Calculated properties

With rev-vdW-DF2, we obtain for the elementary step Mo(cyclo[CCHCHCHCH])(ads) → Mo(ads) + cyclo[CCHCHCHCH](ads) on the Mo(110) surface (remark: this method puts whole depositions too far uphill) a reaction energy relative to isolated adsorbed species, without coadsorbate interactions of -0.05 eV. With r2SCAN+rVV10//rev-vdW-DF2, we obtain for the loss of one F atom from adsorbed Al(CH3)F2 to the Ru(0001) surface, leaving Al(CH3)F* and F* (remark: this method puts whole depositions too far uphill) a reaction energy relative to isolated adsorbed species, without coadsorbate interactions of 0.74 eV.